Calculated properties

Br-covered Ge(111) with one adatom bound to each topmost Ge, etch step (*Ge)3GeBr + HF(g) → (*Ge)2GeBrF + *GeH (HF breaking the Ge-Ge back bond), in-plane cell area of 1.25 nm² / HSE06-D3(BJ)//r2SCAN+rVV10 (remark: not checked against measurements) / E_ads of the reactant (negative if bound): -0.17 eV / net energy change from non-interacting reactants to product at the preferred site among those tested: 1.41 eV
α-cristobalite SiO2(101) surface with 4.9 single silanol groups/nm², reaction O-H* + TiCp(NMe2)3 → O-Ti(C5H5)(NMe2)2* + HNMe2 (first ligand exchange), simulation cell of area 1.63 nm² / RPBE//r2SCAN+rVV10 (remark: not checked against measurements) / E_ads before reaction (negative = bound): 0.21 eV / reaction energy from separated reactants to separated products: -0.68 eV / energy of the separated products relative to the separated reactants for the best site identified: -0.63 eV / E(adsorbed products before desorption) − E(separated reactants): 0.66 eV
GaN(0001) with three Cl for every four top Ga atoms, ligand transfer Cl* + HCOOH → HCOO* + HCl, which hands HCOO to a top Ga atom (originally bonded to 3 N and 2 Cl), cell area 1.05 nm² / ωB97M-V//r2SCAN+rVV10 (remark: not checked against measurements; the polar slab has an unscreened field) / reactant adsorption energy before reaction (negative means binding): -0.87 eV / overall reaction energy for the lowest-energy surface structure found, separated reactants to separated products: -0.71 eV
a-HfO2 surface with an areal OH density of 6.7 × 10¹⁴ cm⁻², reaction O-H* + InMe3 → O-InMe2* + CH4 (first ligand exchange), simulation cell of area 1.19 nm² / RPBE//r2SCAN+rVV10 (remark: not checked against measurements; one patch of a glass that a learned potential made) / E_ads before reaction (negative = bound): -0.07 eV / reaction energy from separated reactants to separated products: -1.06 eV / energy of the separated products relative to the separated reactants for the best site identified: -1.34 eV / E(adsorbed products before desorption) − E(separated reactants): -0.98 eV / energy of desorption of the volatile reaction product: -0.08 eV
H-terminated 3C-SiC(001)-(2×1), reaction SiH3(g) + H* → SiH4(g) (abstraction by a radical) at a surface Si atom, surface supercell of 1.52 nm² / RPBE//r2SCAN+rVV10 (remark: not checked against measurements) / reactant adsorption energy (negative if bound): 0.11 eV / reaction energy from separated reactants to separated products: -0.34 eV / energy of reaction from isolated reactants to adsorbed products, before any product desorbs: -0.29 eV / desorption energy of the volatile product: -0.05 eV
β-Si3N4(0001) with NH2 and NH coverages of 6.0 and 6.0 nm⁻², etch step (*N)2(*NH)Si(CH3) + H2O(g) → (*N)2(*NH)Si(OH) + CH4(g) (H2O replacing CH3), in-plane cell area of 1.50 nm² / HSE06-D3(BJ)//r2SCAN+rVV10 (remark: not checked against measurements) / E_ads of the reactant (negative if bound): -0.49 eV / reaction energy from separated reactants to separated products: -1.48 eV / ΔE_rxn from isolated reactants to adsorbed products (before desorption): -1.64 eV / E_des of the gaseous product: 0.16 eV
Cl-covered Si(111) with one adatom bound to each topmost Si, etch step (*Si)3SiCl + H2O(g) → (*Si)2SiCl(OH) + *SiH (H2O breaking the Si-Si back bond), in-plane cell area of 1.15 nm² / rev-vdW-DF2//r2SCAN+rVV10 (remark: not checked against measurements) / E_ads of the reactant (negative if bound): -0.10 eV / ΔE (separated reactants → product): 0.45 eV
clean GaAs(110), reaction AsH3(g) → AsH2* + H* (dissociative adsorption; AsH2 goes to the Ga atom and H to the Bi atom) at two bonded surface atoms (bare Ga and bare Bi), 1.35 nm² cell / HSE06-D3(BJ)//r2SCAN+rVV10 (remark: not checked against measurements) / reactant adsorption energy (negative if bound): -0.83 eV / reaction energy ΔE, separated reactants → product: -0.23 eV
diamond(111), with one H on each top C atom, etch step (*C)3CH + HCl(g) → (*C)2CHCl + *CH (HCl breaking the C-C back bond), 0.88 nm² cell / HSE06-D3(BJ)//r2SCAN+rVV10 with a CCSD(T) cluster correction (remark: not checked against measurements) / E_ads of the reactant (negative if bound): -0.14 eV
unpassivated clean InP(110) surface, reaction GaCl3(g) → GaCl2* + Cl* (dissociative adsorption; GaCl2 goes to the P atom and Cl to the In atom) at two bonded surface atoms (bare In and bare P), surface supercell of 1.47 nm² / rev-vdW-DF2//r2SCAN+rVV10 (remark: not checked against measurements) / reactant adsorption energy (negative if bound): -2.25 eV / reaction energy ΔE, separated reactants → product: -1.71 eV
hydrogen-terminated InN(000-1) surface, reaction Mg(C5H5)2(g) + H* → MgC5H5* + C5H6(g) (exchange with a surface group; the molecule's C atom bonds to the surface group's H atom, and the rest of the molecule stays on the surface) at a surface N atom, 0.75 ML H coverage, 1.30 nm² surface cell / HSE06-D3(BJ)//r2SCAN+rVV10 (remark: not checked against measurements) / reactant adsorption energy (negative if bound): -1.38 eV / reaction energy from separated reactants to separated products: 0.04 eV / energy of reaction from isolated reactants to adsorbed products, before any product desorbs: 0.04 eV / desorption energy of the volatile product: 0.00 eV
(0001) LaF3 surface, ligand transfer F* + Zn(CH3)2 → CH3* + ZnF(CH3), which hands CH3 to a top La atom (originally bonded to 9 F), cell area 1.33 nm² / ωB97M-V//r2SCAN+rVV10 (remark: not checked against measurements) / reactant adsorption energy before reaction (negative means binding): -0.74 eV / energy of reaction from the isolated reactants to the adsorbed products, without desorption: 0.98 eV
ZrF4 in the amorphous phase, ligand transfer F* + Si(CH3)4 → CH3* + SiF(CH3)3, which hands CH3 to a top Zr atom (originally bonded to 6 F), cell area 1.39 nm² / r2SCAN+rVV10 (remark: not checked against measurements; one site of one small amorphous model) / reactant adsorption energy before reaction (negative means binding): -0.48 eV / reaction energy from the separated reactants to the separated products: 0.80 eV / energy of reaction from the isolated reactants to the adsorbed products, without desorption: -0.18 eV / energy to desorb the gaseous product: 0.97 eV
hydroxylated rutile-SnO2(110) carrying 4.7 terminal OH nm⁻² and 4.7 bridging OH nm⁻², reaction O-H* + Ga(NMe2)3 → O-Ga(NMe2)2* + HNMe2 (first ligand exchange), surface supercell of 1.29 nm² / rev-vdW-DF2//r2SCAN+rVV10 (remark: not checked against measurements; charge probably enters the slab's conduction band, so it's sensitive to the k-mesh and method; sensitive to the slab's thickness) / reactant adsorption energy (negative if bound): -1.34 eV
2×1-reconstructed Ge(001), otherwise H-terminated, reaction GeCl4(g) → GeCl3* + Cl* (dissociative adsorption; GeCl3 goes to the Ge atom and Cl to the Sn atom) at the two atoms of one dimer (bare Ge and bare Sn), surface supercell of 2.56 nm² / HSE06-D3(BJ)//r2SCAN+rVV10 with a ωB97M-V cluster correction (remark: not checked against measurements) / reactant adsorption energy (negative if bound): -0.62 eV
a-Ta2O5 surface with an areal OH density of 4.7 × 10¹⁴ cm⁻², reaction O-TaCl4* + H2O → O-TaCl3(OH)* + HCl (co-reactant's ligand exchange; following O-H* + TaCl5 → O-TaCl4* + HCl; the grafted Ta is bonded to one O of the surface; one surface proton has also moved), simulation cell of area 1.27 nm² / rev-vdW-DF2//r2SCAN+rVV10 (remark: not checked against measurements; one patch of a glass that a learned potential made; the reference surface relaxed to a lower form) / E_ads before reaction (negative = bound): -0.86 eV / reaction energy from separated reactants to separated products: 0.33 eV / energy of the separated products relative to the separated reactants for the best site identified: 0.00 eV / E(adsorbed products before desorption) − E(separated reactants): -0.13 eV / energy of desorption of the volatile reaction product: 0.46 eV